DFT results

NbZn2Ga (P4/mmm) was studied in DFT-PBEsol, where its θD from elastic constants equals 441.4 K.
ZrGeO4 (C2221) was studied in DFT (r2SCAN) (remark: doubtful: it includes the strain energy of another functional's geometry), where its formation enthalpy equals -2.57 eV per atom.
Within MACE-MPA-0 (machine-learned potential), CuAgZnSiSTe3 (P1) (+1.6% biaxial strain in the (001) plane) is found to have an atomic volume of 27.0 Å³/atom.
Within DFT (LDA), Mo2BGe (P63/mmc) (remark: doubtful: it includes the strain energy of another functional's geometry) is found to have a formation enthalpy of -0.27 eV per atom.
Ag2AlGaO4 (P-3m1) (1/1 superlattice) was studied in DFT (r2SCAN), where its calculated bandgap equals 1.48 eV.
In2Ga3P4Sb (R3m) (-1.6% biaxial strain in the (0001) plane) was studied in DFT (r2SCAN), where its atomic volume equals 23.5 Å³/atom.
Ba4SnSiSe8 (Pm) was studied in DFT-PBEsol, where its θD from elastic constants equals 164.8 K.
CdZn3Hg2S5Se (Cm) (+3.6% (001) biaxial strain, out-of-plane dimension fixed) was studied in r²SCANh+SOC, where its calculated bandgap equals 1.27 eV.
Within RPA@r²SCAN, HgPAs (R3m) (remark: doubtful: it includes the strain energy of another functional's geometry) is found to have a formation enthalpy of 0.04 eV per atom.
MnNi3Ga2 (P-3m1) ((0001)-plane biaxial strain: +0.75%) was studied in SevenNet-0 (machine-learned potential), where its E_strain equals 1.169 meV per atom and its mean in-plane stress (negative in compression) equals 2.035 GPa.
Within DFT-PBEsol, In3Al3PSb5 (P3m1) (remark: without LO-TO splitting) is found to have an ω_max(Γ) of 406 1/cm.
GaAlN2 (P4/nmm) was studied in hybrid DFT (HSE06), where its calculated lowest direct band-gap energy E_dir equals 3.673 eV.
Within hybrid DFT (HSE06), Ti2HfSn (Cmcm) (constrained to the Ti2TaSn lattice) is found to have an average DOS within approximately ±0.2 eV of the Fermi level of 0.349 states/eV per atom.
beta-Y2Si2O7 (C2/m) (+0.75% biaxial strain in the (100) plane) was studied in HSE06+BSE, where its refractive index n at 589 nm with electron-hole interaction equals 1.846. Experiment gives unstrained Y2Si2O7 (phase not stated) a refractive index of 1.744 (at 589 nm, greatest principal value).
Within DFT (LDA), Pb2Sn2Se3Te (Cm) is found to have an atomic volume of 27.6 Å³/atom.
Ti2SiGe3 (P3m1) (constrained to the Sn2SiGe3 lattice) was studied in DFT (r2SCAN) (remark: without LO-TO splitting), where its ω_max(Γ) equals 337 1/cm.